First-principles data

According to DD-PBE0 on HSE06 geometries, interstitial Zn in diamond cubic Si (Fd-3m) (charge +1, spin 1/2, about Td symmetry, nucleus: Si with 4 Si at 2.35 to 2.36 Å, 4.83 Å from the atom with the most spin, mean of 4 alike) (remark: probably depends on the cell's size; the isotropic part lacks core polarization) has a ²⁹Si a_iso of -61.2 MHz and a ²⁹Si dipolar hyperfine coupling T (A∥ = a_iso + 2T) of -4.82 MHz.
According to PBEsol on HSE06 geometries, O at the C position adjacent to a Si vacancy in 4H-SiC (4H polytype, charge -1, spin 1/2, on the hexagonal site of C and the quasi-cubic site of Si, about C1 symmetry, nucleus: Si with 4 C at 1.84 to 1.90 Å, 1.84 Å from the atom with the most spin) (remark: the isotropic part lacks core polarization) has a ²⁹Si a_iso of 19.8 MHz and a ²⁹Si dipolar hyperfine coupling T (A∥ = a_iso + 2T) of -1.03 MHz.
At the r2SCAN on HSE06 geometries level, Ti at the Si position adjacent to a N vacancy in beta-Si₃N₄ (P6₃/m, no. 176) (charge 0, spin 1/2, on the N site with 3 Si at a mean 1.73 Å, about Cs symmetry, nucleus: Si with 4 N at 1.70 to 1.75 Å, 2.96 Å from the atom with the most spin, mean of 2 alike) (remark: the isotropic part lacks core polarization) shows a ²⁹Si a_iso of -14.9 MHz and a ²⁹Si dipolar hyperfine coupling T (A∥ = a_iso + 2T) of -0.81 MHz.